PBEsol run on PtSeTe [P3m1], two-dimensional crystal, 2 layers (remark: doubtful) finished: work function Φ = 5.15 eV
PBE run on CoAuZn2 [P4/mmm], (110) surface, 4.4 Å film finished: magnetic moment = 0.36 μB/atom
rev-vdW-DF2 run on ZrN [P63/mmc], (10-10) surface, 11.1 Å film finished: work function Φ = 3.54 eV; vs expt.: ZrN (Fm-3m): work function = 3.9 eV
PBEsol run on Hf2SiGe3N8 [Cm] (remark: doubtful) finished: m_h* (harmonic average over directions) = 0.879 m₀